Task: estimate the DFT-PBE result for beta-beryllium oxide.
Answer: ε$_s$ 7
In experiments on BeO (wurtzite, P63mc), the static permittivity is 6.5 (293 K, at 1 MHz).

Task: estimate the DFT-PBE result for intermetallic FeCoNi (space group #156) (+3% axial strain in the [0001] direction).
Answer: density of states within about 0.2 eV of the Fermi energy 1.144 states/eV per atom, mean Fermi speed 2.638 10⁵ m/s, DOS spin polarization near E$_F$ -68.96 % and largest atomic spin magnetic moment 2.505 μB

Q: What does PET-MAD-S 1.6 (machine-learned potential) give for hafnium zirconium tin sulfide (Hf$_2$ZrSnS$_8$) (space group #121)?
A: The volume is 21 Å3/atom.

Task: estimate the GFN1-xTB (tight binding) result for Al$_4$GaP$_4$As (space group #160) (under an applied pressure of 4 GPa).
Answer: volume 21 Å3/atom

Q: What does DFT-r2SCAN give for scandium indium yttrium nitride (ScIn$_2$YN$_4$) (space group #156) (biaxially strained by +3% in the (11$\bar{2}$0) plane)?
A: The mean biaxial stress (tension positive) is 5.244 GPa.

Task: estimate the DFT-PBEsol result for calcium tin hafnium oxide (CaSnHf$_2$O$_6$) (space group #38).
Answer: volume 13 Å3/atom

Task: estimate the DFT-r2SCAN result for Li$_6$O$_2$ClBr (space group #123) (biaxially strained by -1% in the (001) plane).
Answer: lowest optical phonon frequency at Γ (imaginary shown as negative) 117.2 cm-1

Q: What does DFT-PBEsol give for sodium silver chloride (NaAgCl$_2$) (space group #38)?
A: The heat of formation is -1.1 eV/atom.

Task: estimate the WC result for Hf$_3$CN$_2$ (space group #12).
Answer: density of states within about 0.4 eV of the Fermi energy 0.255 states/eV per atom

Q: What does HSE03 give for ordered CuCl$_{0.25}$I$_{0.75}$ (space group #8)?
A: The theoretical E$_g$ is 2.1 eV.

Task: estimate the DFT-HSE06 result for SnSi4Ge5 (space group I-4m2).
Answer: theoretical E$_g$ 0.8 eV

Task: estimate the LAK result for LaLuSc2O6 (space group P-3m1) (+1% biaxial strain in the (0001) plane).
Answer: m$_e$* 0.96 mₑ